Simulation summary

Formula  Symmetry  Case  Theory  Remark  Result
PtNi2  C2/m  (010) surface, 7.3 Å film  EV93  -  density of states within about 0.2 eV of the Fermi level 1.546 states/eV per atom; spin polarisation near the Fermi level -73.07 %; largest spin moment on one atom 0.836 μB
plutonium triiodide  Cmcm  isolated sheet, 2 layers  HSE06+D3(BJ)  doubtful  electron affinity 4.45 eV
(010) As1 In2 P1 surface  Cm  10.6 Å film  GGA-PBEsol  -  electron affinity 4.15 eV
(001) Al1 W1 surface  P4/nmm  11.6 Å film  GGA-PBEsol  -  density of states within about 0.2 eV of the Fermi level 0.211 states/eV per atom
CsGeBrI2  P1  neutral Ge vacancy, 30-atom cell, from the pure elements  HSE  doubtful: it includes the strain energy of another functional's geometry  formation energy 1.20 eV
dititanium carbide  I41/amd  tantalum atom occupying a titanium lattice site, 1 in 16  SevenNet-0 (machine-learned potential)  -  substitution energy 0.05 eV
Al4 In1 Sb5  Imm2  -  GGA-PBEsol  -  onset of strong absorption (10 per μm) 1.853 eV; reflectance at 589 nm 45.72 %; refractive index at 589 nm 4.746; extinction coefficient at 589 nm 1.399; refractive index at 193 nm 0.737; extinction coefficient at 193 nm 2.101
(110) Ni2 Si4 Zr3 surface  C2/m  10.8 Å film  r2SCAN+rVV10  -  work function 3.74 eV
InSbTe2  P21/m  -  rVV10  -  formation energy -0.15 eV per atom
C1 Hf1 Ru3  Pm-3m  zirconium atom occupying a hafnium lattice site, 1 in 8  GGA-PBEsol  -  density of states within about 0.4 eV of the Fermi level 0.322 states/eV per atom
MgZrSb2  P-3m1  (10-10) surface, 10.6 Å film  r2SCAN+SOC  doubtful: it includes the strain energy of another functional's geometry  surface energy 0.81 J/m²
RbP2H3O6  P-1  Se substituting for P (site 2 of 2), 1 in 4  r²SCAN  doubtful  substitution energy 5.92 eV
Al5 Co2 Ti4  P2/m  -  HSE  -  volume 15.1 Å³ per atom
Cs1 Cu1 F3  P4/mbm  -  r²SCAN  -  largest spin moment on one atom 0.772 μB
Ir5 Nb1 Ta4  P4/mmm  -  r2SCAN-L  -  density of states within about 0.2 eV of the Fermi level 0.782 states/eV per atom
Be1 O4 Zn3  Pmn21  gallium atom occupying a zinc lattice site (site 2 of 2), 1 in 12  r2SCAN+D4  -  substitution energy 0.59 eV
(010) Cd3 Mg2 Se2 Te3 surface  Imm2  4.5 Å film  r²SCAN  -  surface energy 0.30 J/m²
(100) Rh2 Si1 Ti1 surface  I4/mmm  3.9 Å film  HSE12s+SOC  doubtful: it includes the strain energy of another functional's geometry  surface energy 2.36 J/m²
Fe1 N2 Sr1  Cmce  -  PET-OMat-S (machine-learned potential)  -  shear modulus (Hill average) 31.93 GPa; Young's modulus (Hill average) 85.29 GPa; Poisson's ratio (Hill average) 0.336; longitudinal speed of sound in a polycrystal 5.084 km/s; transverse speed of sound in a polycrystal 2.528 km/s; elastic Debye temperature 348.4 K
Ga1 Mg1 Pd5  P4/mmm  neutral palladium-site vacancy (11-fold site), 28-atom cell  DFT-LDA  -  density of states within about 0.4 eV of the Fermi level 0.655 states/eV per atom
Mo4 W5  -  (100) thin film, about 9 Å thick, with Ru for the outermost W  r²SCAN  -  work function 4.04 eV
(010) Al2 Cu2 Ni1 surface  Cm  3.5 Å film  HISS  -  calculated band gap 0.00 eV
H4CoO2Br2  C2/m  neutral H vacancy, 27-atom cell  r²SCAN  -  net spin moment of the cell 10 μB; largest spin moment on one atom 2.861 μB
(100) Bi1 O3 V1 surface  Pnma  5.6 Å film  HSE12  doubtful: this k-mesh is coarse for a metal  ionization energy 4.19 eV